Q: What does rev-vdW-DF2 give for H2O(ads) → OH(ads) + H(ads) on Ru(0001) at a CH3 precoverage of 6.9 nm⁻² (A = 1.02 nm²) (remark: not checked against measurements)?
A: The reaction energy (each species adsorbed separately) is -0.21 eV.

Task: estimate the LAK on r²SCAN geometries result for an In atom (bonded to 5 O; 3.93 Å from the defect) at an O vacancy holding one H (charge -1; as H on metal; the missing O was bonded to 3 In and 1 Ga; nearest metals Ga at 1.7 Å, In at 1.9 Å, In at 2.4 Å, In at 2.5 Å and In at 3.6 Å) in amorphous indium-gallium oxide (3:1 In:Ga) (remark: such values missed their lab check, which had only other elements; a learned potential made the glass; it may ionize in a larger cell; metals trap two of the electrons, and in HSE06 such forms are almost never as stable as charge +1).
Answer: quadrupole coupling C_Q of ¹¹⁵In 330 MHz

Q: What does PBEsol + defect scattering theory give for an added P atom in TiSi2 (Fddd) (having taken the site of one Si, which it pushed off, with a the shortest axis and c the longest) (remark: not checked against measurements; a host atom left its site as it relaxed; probably only metastable against splitting into two defects)?
A: The residual resistivity in the dilute limit (averaged over directions) is 10.6 μΩ cm per at.%.

Task: estimate the r²SCAN+rVV10 result for Nb_5 cluster on clean Si-Co-Si-trilayer-terminated CoSi2(111) (energetically preferred flat adsorption geometry) (remark: the flat form isn't level).
Answer: shortest Nb-Nb distance within the cluster 2.36 Å, shortest distance to a surface Si atom 2.41 Å, net Bader charge on the cluster 3.10 e, net Hirshfeld spin moment on the cluster 0.0 μB and adhesion energy against the free cluster frozen in this shape (positive if bound) 21.92 eV

Task: estimate the r²SCAN+rVV10 result for the Au(111) surface carrying 27.5 adsorbed oxygen atoms per nm², with no termination before adsorption (cell area 0.87 nm²) (remark: a rebuilt layer, which a real surface needn't reach; from a provisional projection).
Answer: mean ICOHP of the intact back bonds to Au before the modification (surface Au bonded to 4 O of the added atoms) -0.70 eV and mean ICOHP of the intact back bonds to Au after the modification (surface Au bonded to 4 O of the added atoms) -0.10 eV

Task: estimate the r2SCAN meta-GGA result for the N(O)-Y(Zr) associate in HfZrO4 (Pc) (polar orthorhombic phase, Hf and Zr in alternate (001) planes, charge 0, at a 3-fold site of O, C1 symmetry, atom: the defect's N, with 1 O, 2 Hf, 1 Y and 1 Zr as neighbours).
Answer: on-site force constant (stiffest axis, with all other atoms held) 25.7 eV/Å², on-site force constant (middle axis, with all other atoms held) 13.8 eV/Å² and on-site force constant (softest axis, with all other atoms held) 8.95 eV/Å²

Q: What does PW6B95-D3(BJ)//ωB97X-D3(BJ) give for the pre-reaction complex of the gas-phase protolysis MoCl2F3 + HF → MoClF4 + HCl (spin doublet) (remark: not checked against measurements)?
A: The enthalpy at 298 K relative to the separated reactants is -32.3 kJ/mol.

Task: estimate the BEEF-vdW on rescaled rev-vdW-DF2 geometries result for subsurface interstitial C under the Si/Ti-terminated TiSi(210) surface (axes b < c < a, 1.0 C atoms/nm², most stable site up to 2.15 Å deep) (remark: the same calculation in rev-vdW-DF2 missed its lab check on pure metals; a host atom moved far off its site).
Answer: absorption energy (C taken from gaseous CH4 minus 2 H2, negative if exothermic) 2.07 eV and energy relative to C on the surface -0.28 eV